Simulation summary

FeB-type PtY [No. 62], (110) facet / r²SCAN+rVV10 / WF 3.43 eV
Ge:Ga (N_Ga = 10^20 cm⁻³, T_growth = 600 °C) / VASP (PBEsol with hybrid band edges) / log10 of the p-type carrier density in 1/cm³ 20.00
BrCY [No. 12] / optB86b-vdW / mass per unit volume 4.68 g/cm³ / DOS(EF) 0.28 per eV per atom
BrSZr [No. 216] / r2SCAN / V/N 25.7 Å³/atom
SiO2: α-quartz with 1 B, 1 Na and 1 H added, and 1 O removed, in charge state +2, structure 3ea1fd / our DFT code (PBEsol) / E − E_initial -0.27 eV
chalcopyrite CuFeS2, (114) facet / r²SCAN+rVV10 (remark: may be polar) / surface energy per unit area 0.95 J/m2
B6Nb5S6Ti [No. 157], compare: mixture / RPBE against the same mixture / energy above the competing-phase mixture (RPBE) 15 meV per atom
Al3Si4Zr3 [No. 65] / r2SCAN / formation enthalpy -0.58 eV/atom